First-principles data

Formula & System & Method & Remark & Result \\
\hline
a-InGaZnO$_4$ cooled at a rate of 3 × 10¹² K/s & O atom (bonded to 2 In and 1 Ga; 3.75 Å from the defect) at an O vacancy holding two H (charge +2; as one H on metal and a hydroxyl; the missing O was bonded to 2 In, 1 Ga and 1 Zn; nearest metals Ga at 1.9 Å, Zn at 2.1 Å, In at 2.3 Å, In at 2.5 Å and Zn at 3.3 Å) & HSE06 on r2SCAN geometries & such values missed their lab check; a learned potential made the glass & ¹⁷O QCC (C_Q) 5.50 MHz \\
amorphous SiO2 with 4.1 OH per nm² & reaction O-H* + TaCl5 → O-TaCl4* + HCl, 1.45 nm² cell, gas at 10 Pa & transition-state theory on ωB97M-V//r2SCAN+rVV10 & r2SCAN+rVV10 missed its lab check on sticking probabilities; a lower path may exist; one patch of a glass that a learned potential made; the saddle may be that of another motion; the slab has a lower form & Arrhenius activation energy at 250 °C, relative to the adsorbed state 0.70 eV; log10 of the rate constant from the adsorbed state in s⁻¹ at 250 °C 8.3; log10 of the rate constant of the reverse reaction in s⁻¹ at 250 °C 6.8; log10 of the reactive sticking coefficient at 250 °C 0.0 \\
HNEtMe adsorbed on amorphous HfO2 with 6.7 OH per nm² & molecular adsorbate, areal density 0.84 nm⁻² & r2SCAN+rVV10 & one small patch, and a learned potential made the glass & shortest bond length between an N atom of the adsorbate and an Hf atom of the surface 2.46 angstrom; largest C-N bond length change upon adsorption 0.025 angstrom \\
(2×2)-O/Ru(0001) (0.25 ML, hcp hollow) & S atom (in F3S, which has no bond to the surface; bonded to 3 F) of reacted SF6 (split into F3S (with no bond to the surface) and 3 × F (on Ru)), coverage = 0.99/nm2 & r2SCAN+rVV10 & other products may be lower & length of the shortest sulfur–fluorine bond 1.55 angstrom; largest bond length d(S–F) 1.58 angstrom; vertical distance above the highest heavy atom of the adsorbate-free surface 2.1 angstrom \\